compound, space group, functional, result
magnesium cadmium oxide (MgCdO2), R3m, DFT-PBEsol, C33 206.1 GPa; C44 22.58 GPa; Hill-averaged Poisson ratio 0.379; polycrystalline longitudinal elastic wave velocity vl 5.376 km/s; polycrystalline transverse sound velocity 2.374 km/s; Debye temperature derived from elastic moduli 331.7 K
BaCaCu intermetallic, P4/nmm, DFT-PBEsol, C33 28.18 GPa; C44 7.99 GPa; unscreened plasma energy averaged over polarisation directions 3.564 eV; basal-plane Drude plasma energy ħω_p 3.659 eV; free-carrier plasma energy in the c direction 3.364 eV; orientation-averaged ρλ product 16.26 10⁻¹⁶ Ω m²
Ga7AlN5As3, P3m1, DFT-PBEsol, C33 241.1 GPa; C44 48.95 GPa; Hill-averaged Poisson ratio 0.312; Vickers hardness (empirical model) 7.517 GPa; polycrystalline longitudinal elastic wave velocity vl 5.700 km/s; polycrystalline transverse sound velocity 2.979 km/s
Ta3NbRe2, P4/mmm, DFT-PBEsol, C33 414.9 GPa; C44 117.6 GPa; Hill-averaged Poisson ratio 0.296; polycrystalline longitudinal elastic wave velocity vl 4.999 km/s; polycrystalline transverse sound velocity 2.689 km/s; Debye temperature derived from elastic moduli 351.5 K
TaPd6Al intermetallic, P4/mmm, DFT-PBEsol, C33 304.4 GPa; C44 120.0 GPa; Hill-averaged Poisson ratio 0.296; polycrystalline longitudinal elastic wave velocity vl 5.357 km/s; polycrystalline transverse sound velocity 2.885 km/s; Debye temperature derived from elastic moduli 392.3 K
YRuIn5 intermetallic, P4/mmm, DFT-PBEsol, C33 127.7 GPa; C44 46.40 GPa; Hill-averaged Poisson ratio 0.282; polycrystalline longitudinal elastic wave velocity vl 4.118 km/s; polycrystalline transverse sound velocity 2.267 km/s; Debye temperature derived from elastic moduli 267.3 K
SrRuP, P4/nmm, DFT-PBEsol, C33 35.75 GPa; C44 16.77 GPa; Hill-averaged Poisson ratio 0.201; polycrystalline longitudinal elastic wave velocity vl 4.106 km/s; polycrystalline transverse sound velocity 2.511 km/s; Debye temperature derived from elastic moduli 288.5 K
LiSr2NS, P4/mmm, DFT-PBEsol, C33 110.7 GPa; C44 26.55 GPa; median ħω of optical transitions 4.219 eV; Hill-averaged Poisson ratio 0.217; polycrystalline longitudinal elastic wave velocity vl 5.438 km/s; polycrystalline transverse sound velocity 3.270 km/s
Ti2Si5C7, R3m, B3LYP, C33 434.1 GPa; C44 65.73 GPa; Hill-averaged Poisson ratio 0.260; polycrystalline longitudinal elastic wave velocity vl 10.16 km/s; polycrystalline transverse sound velocity 5.785 km/s; Debye temperature derived from elastic moduli 854.1 K
PdNi2Sn4, R-3m, DFT-PBEsol, C33 193.0 GPa; C44 62.53 GPa; Hill-averaged Poisson ratio 0.310; polycrystalline longitudinal elastic wave velocity vl 4.501 km/s; polycrystalline transverse sound velocity 2.361 km/s; Debye temperature derived from elastic moduli 295.7 K
strontium titanium nitride (SrTiN2), R-3m, DFT-PBEsol, C33 412.4 GPa; C44 122.8 GPa; Hill-averaged Poisson ratio 0.219; polycrystalline longitudinal elastic wave velocity vl 7.817 km/s; polycrystalline transverse sound velocity 4.691 km/s; Debye temperature derived from elastic moduli 666.6 K
iridium palladium oxide (IrPdO2), R-3m, DFT-HSE06, C33 428.0 GPa; C44 44.98 GPa; Hill-averaged Poisson ratio 0.363; polycrystalline longitudinal elastic wave velocity vl 5.218 km/s; polycrystalline transverse sound velocity 2.420 km/s; Debye temperature derived from elastic moduli 350.3 K